DFT results

Zn3NiMg (space group P1) by r2SCAN meta-GGA => (ρλ)_max (worst transport axis) 20.3 ×10⁻¹⁶ Ω m²
FeMgGe2 (space group Cmcm) by r2SCAN meta-GGA => (ρλ)_max (worst transport axis) 45.0 ×10⁻¹⁶ Ω m²
Ga3Zr6C2N (space group C2/m) by r2SCAN meta-GGA => (ρλ)_max (worst transport axis) 97.6 ×10⁻¹⁶ Ω m²
LiLaMg2Ge2 (space group P-3m1) by r2SCAN meta-GGA => (ρλ)_max (worst transport axis) 202 ×10⁻¹⁶ Ω m²
FeTi6As2 (space group P-62m) by r2SCAN meta-GGA => (ρλ)_max (worst transport axis) 65.4 ×10⁻¹⁶ Ω m²
Sn2PdRhLa (space group P21/m) by r2SCAN meta-GGA => (ρλ)_max (worst transport axis) 32.3 ×10⁻¹⁶ Ω m²
Ga4Cu6Ca (space group P-6m2) by r2SCAN meta-GGA => (ρλ)_max (worst transport axis) 13.7 ×10⁻¹⁶ Ω m²
VMn2Se6 (space group C2/m) by r2SCAN+rVV10 => (ρλ)_max (worst transport axis) 118 ×10⁻¹⁶ Ω m², spin polarization of the current 34 %
ZnAg2La8 (space group C2/m) by r2SCAN meta-GGA => (ρλ)_max (worst transport axis) 22.1 ×10⁻¹⁶ Ω m²
WVNb (space group Imma) by r2SCAN meta-GGA => (ρλ)_max (worst transport axis) 15.4 ×10⁻¹⁶ Ω m²
Ag2Pd3Y2 (space group C2/m) by r2SCAN meta-GGA => (ρλ)_max (worst transport axis) 20.2 ×10⁻¹⁶ Ω m²
Cu4TiSc5 (space group P4/mmm) by r2SCAN meta-GGA => (ρλ)_max (worst transport axis) 28.7 ×10⁻¹⁶ Ω m²